DFT results

According to HSEsol, Tl3ZnAsSe4 (P1) (-1% equibiaxial strain in (001)) has a calculated smallest direct gap of 0.649 eV. According to PBEsol, Mn2Ag5Sb (I4mm) has a density of states within about 0.2 eV of the Fermi level of 0.560 states/eV per atom and a largest spin moment on one atom of 3.921 μB. At the AM05 level, NiSc2In (P4/mmm) (remark: doubtful: it includes the strain energy of another functional's geometry) shows a formation energy of -0.5 eV/atom. According to MS0, LaB6 (lanthanum hexaboride) (Pm-3m) has a formation energy of -0.6 eV/atom. Measurements on it find a formation enthalpy of -400 kJ/mol, or -0.592 eV/atom (cubic hexaboride). According to r2SCAN, AlFeKH6 (P312) has a formation energy of -0.2 eV/atom. According to HSEsol, TaFeN4 (P21212) has a calculated band gap of 0.0 eV. According to r2SCAN, PbHgSrBa (F-43m) has a density of 7.350 g/cm³, a mean distance to the nearest neighbour of 3.594 Å, a lattice constant a of 8.300 Å and a mean distance from the Pb site to its 8 nearest neighbours of 3.594 Å. According to MS0, In2Ga5P4Sb3 (R3m) has a calculated band gap of 0.0 eV. At the r2SCAN level, PbTlGeO3F (P-6m2) shows a formation energy of -1.4 eV/atom. According to MACE-MPA-0 (machine-learned potential), Ni3Zr2Si4 (P-3m1) has a lowest optical phonon at the zone centre (negative if imaginary) of 55.58 cm⁻¹. At the r2SCAN level, Cu3Ge (tricopper germanide) (Pm-3m) shows a density of states within about 0.2 eV of the Fermi level of 0.296 states/eV per atom and a mean Fermi velocity of 10.35 10⁵ m/s. According to r2SCAN, ZnRu9Fe2 (P4/mmm) (remark: doubtful) has a volume of 13 Å³/atom.